First-principles data

Calculations on AlPdAu6 [I4/mmm, no. 139] with PET-OMat-S (machine-learned potential) yield a bulk modulus of 133 GPa.
With rVV10, we obtain for Hf3TeSe5 [P31m, no. 157] a softest optical mode frequency at q = 0 (negative if unstable) of 50.58 1/cm.
Calculations on LiVF6 [C2/m] with r2SCAN meta-GGA yield a static dielectric constant of 7.3.
Calculations on MgYNi4 [F-43m, no. 216] with HSE06 hybrid DFT yield a calculated bandgap energy of 0.00 eV.
With DFT (PBEsol), we obtain for Ca2STe [R3m] a softest optical mode frequency at q = 0 (negative if unstable) of 112.3 1/cm, a mean phonon thermal conductivity κph at a temperature of 300 K of 3.489 W m-1 K-1, a lattice thermal conductivity perpendicular to the c axis at room temperature of 3.755 W m-1 K-1, a lattice thermal conductivity κL along c at room temperature of 2.958 W m-1 K-1 and a directionally averaged lattice thermal conductivity at room temperature without isotope scattering of 3.563 W m-1 K-1.
With PET-OMat-S (machine-learned potential), we obtain for Cu5Ga [Cmmm, no. 65] (biaxially strained by +1% in the (001) plane) (remark: without LO-TO splitting) a maximum zone-center phonon frequency (no LO-TO splitting) of 222 1/cm.
With PET-OMat-S+D3(BJ) (machine-learned potential), we obtain for In3AlAs2Sb2 [Pmm2, no. 25] an E_form of -0.11 eV per atom.
Calculations on LuIn6GaN8 [P3m1] with DFT (PBEsol) yield an E_form of -0.24 eV per atom.
With BLYP, we obtain for TiAgB [Cmcm, no. 63] (biaxially strained by -1.2% in the (100) plane) a density of states within about 0.2 eV of the Fermi energy of 0.408 states/eV per atom.
Calculations on ordered Mg0.5Zn0.5S [I-42d, no. 122] (+1% strain applied along the [110] axis) with MS1 yield an E_strained − E_unstrained of 0.373 meV/atom and a uniaxial stress (+ tensile, − compressive) of 0.676 GPa.
With r2SCAN meta-GGA, we obtain for ordered Ta0.5Nb0.5Al2 [F-43m, no. 216] (cell parameters taken from ZrNbAl4) a density of states within about 0.2 eV of the Fermi energy of 0.672 states/eV per atom, a free-carrier plasma energy averaged over all directions of 4.940 eV and a mean ρ0 × λ over crystal directions of 10.72 10⁻¹⁶ Ω m².
Calculations on Ca3NBi [P63/mmc] with r2SCAN50 yield a calculated bandgap energy of 2.92 eV.
Calculations on In2Ga3P2As3 [Imm2, no. 44] (biaxially strained by -2% in the (001) plane) with r2SCAN meta-GGA yield an E_strained − E_unstrained of 6.870 meV/atom and a ⟨σ∥⟩ (tension positive) of -2.363 GPa.
With HSE06 hybrid DFT, we obtain for In2AlN3 [I-4m2, no. 119] (biaxially strained by -0.75% in the (001) plane) a calculated bandgap energy of 1.55 eV.
Calculations on SnTiSiGeO7 [P1, no. 1] with optB88-vdW (remark: doubtful: it includes the strain energy of another functional's geometry) yield an E_form of -2.45 eV per atom.
With rVV10, we obtain for SnZr2Se3S3 [P1, no. 1] (remark: without LO-TO splitting) a maximum zone-center phonon frequency (no LO-TO splitting) of 307 1/cm.
Calculations on K2ScInO4 [P2/m, no. 10] with DFT (PBEsol) yield a Voigt–Reuss–Hill shear modulus of 56.95 GPa, a Hill Young's modulus EH of 143.7 GPa, a Hill-averaged Poisson ratio of 0.261, a polycrystalline longitudinal sound velocity of 6.258 km s⁻¹ and a polycrystalline transverse sound velocity of 3.558 km s⁻¹.
With HSE06 hybrid DFT, we obtain for Sc2In2GaN5 [R3m, no. 160] (remark: doubtful) a hole conductivity effective mass (directional harmonic mean) of 0.449 m_0.
With HSE06 hybrid DFT, we obtain for Pt4GaSn [P4/mmm, no. 123] an elastic stiffness c11 of 196.2 GPa, an elastic stiffness c12 of 168.0 GPa, an elastic stiffness c13 of 175.8 GPa, an elastic stiffness c33 of 160.4 GPa and an elastic stiffness c44 of 51.29 GPa.
Calculations on HfPtS4 [P-3m1] (-1% biaxial strain in the (0001) plane) with optB88-vdW yield a calculated bandgap energy of 0.65 eV.
Calculations on Al2Sn2Se3S [Fmm2, no. 42] (-3% strain applied along the [010] axis) with PET-OMat-S (machine-learned potential) yield an E_strained − E_unstrained of 2.462 meV/atom and a uniaxial stress (+ tensile, − compressive) of -1.012 GPa.
With HSE06 hybrid DFT, we obtain for ordered CaS0.5Se0.5 [R-3m, no. 166] a calculated bandgap energy of 3.12 eV.
Calculations on ReNiB2 [Amm2, no. 38] with TM yield a calculated bandgap energy of 0.00 eV.
With PET-OMat-S (machine-learned potential), we obtain for TiHg2Cu3 [P-3m1, no. 164] an elastic stiffness c44 of 18.68 GPa, a Hill-averaged Poisson ratio of 0.414, a polycrystalline longitudinal sound velocity of 3.309 km s⁻¹, a polycrystalline transverse sound velocity of 1.267 km s⁻¹ and a Debye temperature (elastic) of 170.1 K.
Calculations on Li2MnSnSe4 [I-4, no. 82] (biaxially strained by -1.5% in the (001) plane) with HSE06 hybrid DFT yield an εzz (z normal to the (001) plane) of 1.801 %.
Calculations on SnCdSe2 [P63mc] with r2SCAN+rVV10 yield an E_form of -0.48 eV per atom.
With DFT (PBEsol), we obtain for Y6Al2N [Fm-3m, no. 225] (remark: doubtful: two programs disagree under PBEsol) a room-temperature resistivity of 57.3 μΩ·cm.
With SevenNet-0 (machine-learned potential), we obtain for PdPt2Bi2 [R-3m, no. 166] (biaxially strained by +1% in the (0001) plane) an atomic volume of 22.3 Å³ per atom.
With DFT (PBEsol), we obtain for NiAs-type ScTe [P63/mmc] (-1.5% uniaxial strain along [11-20]) (remark: without LO-TO splitting) a maximum zone-center phonon frequency (no LO-TO splitting) of 231 1/cm.
With TM, we obtain for CuZn6 [Fm-3m, no. 225] an atomic volume of 14.4 Å³ per atom.
With HSE06 hybrid DFT, we obtain for CdInAsS [R3m, no. 160] (cell parameters taken from CdInPS) a calculated bandgap energy of 0.83 eV.
With PET-OMAD-S (machine-learned potential), we obtain for In2Ga2BAs5 [I-4m2, no. 119] (+4.5% [110] uniaxial strain, lateral dimensions fixed) (remark: without LO-TO splitting) a maximum zone-center phonon frequency (no LO-TO splitting) of 502 1/cm.